Calculated properties

1. Al2B5N7 in C2, Pb substituting for Al, 1 in 6: HSE06 calculated widest gap in the density of states around EF 3.284 eV, calculated energy of the lowest unoccupied state relative to the highest occupied state 0.952 eV, net magnetic moment of the simulation cell (spin only) 1 Bohr magnetons, largest atomic spin magnetic moment 0.169 Bohr magnetons